Calculated properties

[LAK on r2SCAN geometries] amorphous InGaZnO4 (cooled at 3 K/ps), O atom (neighbours Ga at 1.86 Å (which has 5 O), In at 2.10 Å (5 O), In at 2.10 Å (5 O); 2.57 Å from the defect) at an O vacancy (charge 0; the missing O was bonded to 3 In and 1 Zn; nearest metals In at 1.4 Å, In at 2.0 Å, In at 2.7 Å, Zn at 2.7 Å and Ga at 3.1 Å) (remark: such values missed their lab check; a learned potential made the glass; it may ionize in a larger cell): quadrupole coupling C_Q of ¹⁷O = 5.23 MHz, field-gradient asymmetry η = 0.23
[r2SCAN+rVV10] 4H-SiC(0001), with one F on each top Si atom, etch step (*C)3SiF + H(g) → (*C)2SiHF + *C• (H• breaking the Si-C back bond, from the Si side), 0.98 nm² cell (remark: on the hexagonally stacked one of this polytype's two terraces; charges from the smooth valence density): Bader charge of the reacting C atom at the transition state = -2.41 e, Bader charge of the reacting Si atom at the transition state = 2.80 e, Bader charge of the reacting H atom at the transition state = -0.31 e
[transition-state theory on rev-vdW-DF2//r2SCAN+rVV10] pristine W(110), triethylaluminium adsorbed on a full inhibitor layer of aniline (bound by aniline → C6H6N* + ½ H2; 2.0 per nm²), less one molecule per cell,, 1.48 nm² supercell, gas pressure 10 Pa (remark: not checked against measurements; with estimated vibrations): log10 of the equilibrium fractional coverage by the intact molecule, ignoring reactions (250 °C) = 0.0
[r2SCAN+rVV10] fluorinated (0001) surface of wurtzite ZnO (initial bridging F coverage 5.6 nm⁻²) at an adsorbed HF coverage of 0.9 nm⁻², surface area of 1.08 nm² per cell (remark: a rebuilt layer, which a real surface needn't reach; the polar slab has an unscreened field): highest occupied level of the slab's upper half (relative to vacuum) = -6.56 eV, lowest unoccupied level of the slab's upper half (relative to vacuum) = -4.93 eV
[LDA] wurtzite Al₀.₇₅Sc₀.₂₅N alloyed with Y at 8.33% of the cation sites, (0001) film, ε_xx = ε_yy = 0%, single SQS cell (Al₃₂Sc₁₂Y₄N₄₈), single ferroelectric domain (remark: the same calculation in r2SCAN+rVV10 missed its lab check): piezoelectric constant d33,f of a clamped film (along its normal) = 12.75 pm/V
[LAK] Ba₇Al₄Ge₉ in No. 42, after r2SCAN structural relaxation, unit cell with c < a < b: mean Fermi velocity = 2.96 ×10⁵ m/s
[r2SCAN+rVV10 on rev-vdW-DF2 geometries] bare (-111) surface of the monoclinic polymorph of ZrO₂, ordered monolayer of the sulfonic acid C8H18O3S (R-SO3H → RSO3* + H*, R = octyl, H* on a surface anion) (remark: not checked against measurements; a small difference, which magnifies errors): reaction energy per added molecule (on going from 2.25 to 4.51 per nm², negative if favourable) = -2.3 eV
[r2SCAN+rVV10] antipolar orthorhombic (Pbca) Hf0.5Zr0.5O2 with La on 3.12% of the cation sites and Ta on 3.12% of the cation sites, stress-free, one quasi-random Hf15Zr15LaTaO64 cell (remark: not checked against measurements): energy relative to the polar Pca21 phase = -17.4 meV per formula unit
[rev-vdW-DF2] bare (001) surface of the monoclinic polymorph of WO₃, ordered monolayer of the thiol C12H26S (R-SH → RS* + H*, R = dodecyl, H* on a surface anion), grafting density 3.69 molecules/nm², 2 per simulation cell (remark: this kind of calculation missed its lab check; protons moved, so the layer isn't quite the equation's product): monolayer thickness (from the uncoated surface's top atom to the molecules', not counting H) = 10.7 Å
[RPBE//rev-vdW-DF2] reaction Sc(Cp)* → Sc(cyclo[CCHCHCHCH])* + H* on Sc/Si-terminated ScSi(010) (axes c < a < b) (remark: this method puts whole depositions too far uphill; the program warned about an electronic state): reaction energy (each species adsorbed separately) = 0.00 eV
[r2SCAN+rVV10] unsupported 8-cation-layer HfO₂ (110) slab cleaved from the monoclinic P21/c phase, 1×2 lateral cell, bare surfaces (remark: not checked against measurements; the k-mesh can miss a band edge): electron affinity (from the bulk band edge, mean of both faces) = 1.64 eV
[PBEsol ΔSCF on r2SCAN+rVV10 geometries] amorphous SiO2 with 4.1 Si-CH3 per nm², C atom (in a molecule with no bond to the surface; bonded to 2 C and Si) of intact adsorbed SiPh(OMe)3, coverage 0.69 per nm² (remark: its lab check passed, but had no case like this; one small patch, and a learned potential made the glass): core-level C 1s binding energy (from the vacuum level of the adsorbate-free surface, calibrated to one measured line) = 288.84 eV
[harmonic transition-state theory on optB88-vdW//rev-vdW-DF2] the reaction CH3C(CH2)C(C)CH2* → CH2C(C)C(CH2)CH2* + H* on Ru(10-15) (remark: the same calculation in rev-vdW-DF2 missed its lab check on barriers): log10 of the forward rate constant in s⁻¹ (200 °C) = 4.9, log10 of the forward rate constant in s⁻¹ (300 °C) = 6.2, log10 of the forward rate constant in s⁻¹ (400 °C) = 7.2, log10 of the backward rate constant in s⁻¹ (300 °C, per site at unit coverages) = 5.7
[transition-state theory on optB88-vdW//r2SCAN+rVV10] pristine Mo(110), reaction HfCl4 → HfCl3* + Cl* at a full inhibitor layer of acetylacetone (enol) (bound by Hacac → C5H7O2* + ½ H2; 3.3 per nm²), less one molecule per cell,, 1.54 nm² supercell, gas pressure 10 Pa (remark: not checked against measurements; with estimated vibrations): Arrhenius activation energy of the reaction from the adsorbed state (250 °C) = 0.27 eV, log10 of the rate constant of the reaction from the adsorbed state in s⁻¹ (250 °C) = 10.5, log10 of the reverse rate constant in s⁻¹ (250 °C) = 10.7, log10 of the forward rate per site in s⁻¹, ignoring the reverse reaction (250 °C) = 4.1
[r2SCAN on HSE06 geometries] argutite (germania), vacant Ge site, charge 0, spin 1, about Cs symmetry, nucleus: O with 1 O at 1.23 Å, part of the defect and with the most spin (remark: a lower, rearranged state exists; the state is in doubt; the ground state is unsure; in a test radical the isotropic part was over 25% off the all-electron value): isotropic ¹⁷O hyperfine coupling a = -79.6 MHz, axial ¹⁷O hyperfine coupling b (A∥ = a + 2b) = 55.4 MHz
[scalar-relativistic Hartree-Fock] isolated He⁰–Hg⁰ atom pair, lowest-lying state found, central collision (b = 0), energy in the centre-of-mass frame (remark: not checked against measurements): distance of closest approach (at 1000 eV) = 0.3082 Å, distance of closest approach (at 3000 eV) = 0.1873 Å